With rev-vdW-DF2, we obtain for the band of the antisymmetric deformation of CH3 bonded to C (4 modes per cell) at the reacting site after the step O-SiMe3* + AlMe2(OiPr) → O-AlMe(OiPr)* + SiMe4 (earlier: SiMe3(NMe2) binds at O-H and loses NMe2 as HNMe2) on alpha-cristobalite SiO2 (101) surface carrying 4.9 × 10¹⁴ single silanols/cm² (cell area 1.6 nm²) (remark: not checked against measurements; the product may have lower forms) an out-of-plane IR intensity per cell of 2.5 km/mol. Calculations on a complex of Se on a lattice site and Ga on a lattice site in diamond cubic silicon [Fd-3m] (spin magnetic moments of 0 and 1 μB in charge states +1 and 0, respectively) with r2SCAN (remark: depends on the cell's size; this method missed its lab check) yield a (+/0) thermodynamic transition level above the valence band edge of 0.62 eV and a (+/0) thermodynamic transition level below the conduction band edge of 0.15 eV. With r2SCAN, we obtain for InAs (F-43m) with Hg on 1.56% of the In sites (2.8×10²⁰ cm⁻³) (periodic array of neutral dopants, at the undoped r2SCAN+rVV10 lattice, no spin-orbit coupling) (remark: the same calculation in HSE06 missed its lab check) a calculated Δ(EC − EV) on doping for the host-like band edges of -0.047 eV. Calculations on interstitial Ru in amorphous La2Hf2O7 (q = +2, EF = Eg/2 above the VBM, average of the lowest-energy sites of all cells) with r²SCAN+rVV10 on r²SCAN geometries (remark: not checked against measurements; a learned potential made the glass; the glass settled further in some cells) yield an E_sol (ref. bulk Ru) of 2.51 eV and a solution energy relative to an isolated Ru atom of -4.16 eV. Calculations on water attack on cluster-modeled ZrO2 (Zr(OH)3-OZr(OH)3) with Zr-O bond rupture in aqueous solution (hydrolysis pathway, in pure water, 4 extra water molecules treated explicitly) with ωB97M-V/C-PCM//B3LYP-D4 (remark: this method missed its lab check; the metal has fewer neighbors than in many solids, so may react far more easily than its film; the metal may hold too few waters; ωB97M-V's barriers on metals are below measured ones; forms with a further bridge, which can be much lower, were left out) yield an effective activation Gibbs energy at 25 °C (maximum rise above the lowest preceding minimum, reactants included) of 59.0 kJ/mol and a log10 of the per-bond transition state theory rate in s⁻¹ at 25 °C in pure H2O of 2.5. With a mean-field microkinetic model on optB88-vdW//rev-vdW-DF2 (worse than guessing on published processes), we obtain for thermal ALD of TaN on N-terminated ε-TaN(10-11) from TaBr5, then (CH3)2NNH2 (doses: 10 Pa for 2 s then 100 Pa for 10 s, with 5 s purges) (remark: this model missed its lab check; the model lacks some of a nitride's states, so a lack of growth may be false; no growth of TaN, with solid Ta3Br7 favoured; that may be false, as this functional puts deposition too far uphill) a net number of N atoms deposited per unit area per cycle at 100 °C of 0.00 atoms/nm² and a net number of Ta atoms deposited per unit area per cycle at 100 °C of 0.00 atoms/nm². Calculations on polar orthorhombic (Pca21) Hf0.5Zr0.5O2 with Lu on 6.25% of the cation sites and compensating vacancies on 1.56% of the O sites ((001) film at +2% biaxial strain, one quasi-random Hf15Zr15Lu2O63 cell, uniform polarization reversal with oxygen crossing the cation planes, through Pbcm) with r2SCAN (remark: not checked against measurements) yield a polarization reversal barrier of 172.6 meV per formula unit, an energy difference between the reversed and initial states at fixed dopant positions of 3.9 meV per formula unit and a half of the polarisation reversal 2P_s along the c-axis of 70.8 μC/cm2. Calculations on an In atom (bonded to 6 O; 3.30 Å from the defect) at interstitial H (charge +1; as a hydroxyl; nearest metals In at 2.7 Å, In at 2.7 Å, In at 2.9 Å, Zn at 3.1 Å and In at 3.1 Å) in amorphous oxide with a metal composition of In:Ga:Zn = 10:1:1 with r2SCAN (remark: not checked against measurements; a learned potential made the glass; without the cell's charged background, about 0.2 eV higher per unit of positive charge; with the core hole its sign may differ) yield an initial-state contribution to the In 1s binding energy shift from the average over In atoms in the defect-free film of -0.32 eV and an initial-state ΔBE(In 1s) vs. the same atom without the defect of 0.09 eV. Calculations on SiF2N(CH3)2(ads) → SiFN(CH3)2(ads) + F(ads) on Ti5Si3(0001) with mixed Si/Ti termination with rev-vdW-DF2 (remark: not checked against measurements; the program warned about an electronic state) yield a reaction energy relative to isolated adsorbed species, without coadsorbate interactions of -0.95 eV. Calculations on HF attack on a Sn(OH)3-OSn(OH)3 cluster representing SnO2 with Sn–O bond rupture in aqueous medium (2 additional explicit water molecules, 1 M etchant, alternative to the lowest pathway found, incoming group binds to the metal first) with ωB97M-V/SMD//B3LYP-D4 (remark: this method missed its lab check; the metal has fewer neighbors than in many solids, so may react far more easily than its film; the metal may hold too few waters; ωB97M-V's barriers on metals are below measured ones; forms with a further bridge, which can be much lower, were left out) yield an effective activation Gibbs energy at 25 °C (maximum rise above the lowest preceding minimum, reactants included) of 43.3 kJ/mol. With PBEsol on HSE06 geometries, we obtain for Cd on Si's site in beta-Si3N4 [P63/m] (charge -1, spin 1/2, about Cs symmetry, nucleus: Si with 4 N at 1.72 to 1.73 Å, 1.73 Å from the atom with the most spin, the higher in isotropic coupling's size of 2 such) a net spin within the atom's Voronoi cell of 0.003 electrons. Calculations on Fe on Hf's site in HfZrO4 [Pc] (net spin 5 μB at charge -1 and 4 μB at charge -2) with HSE06 (remark: the host also self-traps holes; such barriers missed their lab check, and real ones can be far lower) yield a classical hole trapping barrier from configuration-coordinate potential energy curves, defect charge -2 before capture of 1.66 eV and a Marcus-theory energy barrier to hole capture, initial charge -2 of 1.45 eV.